Computed values

compound	space group	case	theory	remark	result
MnSrSi	-	(100) film, thickness ≈ 10 Å, indices referred to the ordered cell, La substituted for the outermost Sr	HSE12	-	mean density of states in a window of roughly ±0.2 eV centred on EF 0.354 states/eV per atom; spin polarisation in the vicinity of the Fermi level -12.99 %; highest spin moment of any atom 3.727 Bohr magnetons
Zr2Ti3Ni2	C2/m	-	DFT (PBEsol)	-	mean density of states in a window of roughly ±0.2 eV centred on EF 1.211 states/eV per atom; G_VRH 35.22 GPa; VRH-averaged elastic modulus E 97.12 GPa; Poisson's ratio (Voigt–Reuss–Hill average) 0.379; isotropic aggregate VP 5.325 km s⁻¹; polycrystalline shear wave velocity 2.353 km s⁻¹
Ti2BN	Cmcm	(001) facet, 7.5-Å-thick slab	HSE06 hybrid DFT	-	mean density of states in a window of roughly ±0.2 eV centred on EF 0.438 states/eV per atom
Ru7Mo	P-6m2	(11-20) facet, 6.8-Å-thick slab	HSE06 hybrid DFT	-	mean density of states in a window of roughly ±0.2 eV centred on EF 0.933 states/eV per atom
IrRu2O6	-	(0001) film, ~8 Å thick ({111} of the parent cubic lattice)	DFT (PBEsol)	-	mean density of states in a window of roughly ±0.2 eV centred on EF 0.386 states/eV per atom
Cu2V	I4/mmm	(110) facet, 8.8-Å-thick slab	HISS	-	mean density of states in a window of roughly ±0.2 eV centred on EF 0.500 states/eV per atom
Mo2WTa3	P4/mmm	-	DFT (PBEsol)	-	mean density of states in a window of roughly ±0.2 eV centred on EF 0.679 states/eV per atom
Sn2In2Cu	C2/c	(110) facet, 11.2-Å-thick slab	DFT (PBEsol)	doubtful	mean density of states in a window of roughly ±0.2 eV centred on EF 0.410 states/eV per atom
Hg2CdTe3	F222	-	v2-sregTM	-	mean density of states in a window of roughly ±0.2 eV centred on EF 0.378 states/eV per atom
Ag8Sb	I4/mmm	-	r2SCAN+SOC	-	mean density of states in a window of roughly ±0.2 eV centred on EF 0.257 states/eV per atom
W3Ta4	Cm	(010) facet, 8.0-Å-thick slab	HSEsol	-	mean density of states in a window of roughly ±0.2 eV centred on EF 0.597 states/eV per atom
VRh	Cmmm	(100) surface, 8.6 Å film	BEEF-vdW	-	mean density of states in a window of roughly ±0.2 eV centred on EF 1.211 states/eV per atom
NbTaC2	R3m	-	r2SCAN meta-GGA	-	mean density of states in a window of roughly ±0.2 eV centred on EF 0.085 states/eV per atom
Rh4TiZr3	P4/mmm	-	DFT (PBEsol)	-	mean density of states in a window of roughly ±0.2 eV centred on EF 1.088 states/eV per atom; G_VRH 26.21 GPa; VRH-averaged elastic modulus E 75.05 GPa; elastic stiffness coefficient c11 195.7 GPa; elastic stiffness coefficient c12 166.2 GPa; elastic stiffness coefficient c13 183.3 GPa
AlAu2	Pnma	(001) facet, 13.3-Å-thick slab	r2SCAN meta-GGA	-	mean density of states in a window of roughly ±0.2 eV centred on EF 0.304 states/eV per atom
MgTa4Rh5	P4/mmm	-	HSE06 hybrid DFT	-	mean density of states in a window of roughly ±0.2 eV centred on EF 0.645 states/eV per atom
In2SbSe	P4/mmm	(110) surface, 14.8 Å film	HSE06 hybrid DFT	-	mean density of states in a window of roughly ±0.2 eV centred on EF 0.230 states/eV per atom
TaTi2Ge6	C222	-	HISS	-	mean density of states in a window of roughly ±0.2 eV centred on EF 0.252 states/eV per atom
Au3Y2Ca	P4/mmm	(101) facet, 10.1-Å-thick slab	WC	-	mean density of states in a window of roughly ±0.2 eV centred on EF 0.771 states/eV per atom
Ga4V2Hf	I4/mmm	(101) facet, 16.0-Å-thick slab	r2SCAN+D3(BJ)-ATM+SOC	-	mean density of states in a window of roughly ±0.2 eV centred on EF 0.524 states/eV per atom
Pd2La2Te	P4/mbm	(100) facet, 11.7-Å-thick slab	r2SCAN meta-GGA	-	mean density of states in a window of roughly ±0.2 eV centred on EF 0.431 states/eV per atom
CaLaSi2	Cmcm	(001) surface, 16.4 Å film	HSE06 hybrid DFT	-	mean density of states in a window of roughly ±0.2 eV centred on EF 0.383 states/eV per atom
PtHfSi2	Pmn2_1	(010) facet, 11.4-Å-thick slab	DFT (PBEsol)	doubtful	mean density of states in a window of roughly ±0.2 eV centred on EF 0.368 states/eV per atom
Ta3Mo	Pmma	-	SCAN+rVV10	-	mean density of states in a window of roughly ±0.2 eV centred on EF 0.898 states/eV per atom
Ga3RhSc4	P4/mmm	-	HSEsol	-	mean density of states in a window of roughly ±0.2 eV centred on EF 0.342 states/eV per atom
Ga2Pd7Sc	I4/mmm	(100) facet, 4.0-Å-thick slab	r2SCAN meta-GGA	doubtful	mean density of states in a window of roughly ±0.2 eV centred on EF 0.453 states/eV per atom
Ta3Mo2Fe	P4/mmm	(110) surface, 8.9 Å film	DFT (PBEsol)	-	mean density of states in a window of roughly ±0.2 eV centred on EF 0.879 states/eV per atom; spin polarisation in the vicinity of the Fermi level 5.54 %; highest spin moment of any atom 0.880 Bohr magnetons
PtV2	I4/mmm	-	HSE06 hybrid DFT	-	mean density of states in a window of roughly ±0.2 eV centred on EF 0.843 states/eV per atom; Fermi velocity averaged over the Fermi surface 4.110 10⁵ m/s
In2Zn2YLa	P-3m1	(11-20) facet, 7.0-Å-thick slab	HSE06 hybrid DFT	-	mean density of states in a window of roughly ±0.2 eV centred on EF 0.748 states/eV per atom
YPdNiIn	F-43m	(110) surface, 4.6 Å film	r2SCAN meta-GGA	-	mean density of states in a window of roughly ±0.2 eV centred on EF 0.502 states/eV per atom
Pt4MoW	P4/mmm	(110) facet, 5.8-Å-thick slab	r2SCAN+SOC	-	mean density of states in a window of roughly ±0.2 eV centred on EF 0.892 states/eV per atom
CoRh2Ir8	C2/m	(001) facet, 5.8-Å-thick slab	DFT (PBEsol)	-	mean density of states in a window of roughly ±0.2 eV centred on EF 1.666 states/eV per atom; highest spin moment of any atom 0.000 Bohr magnetons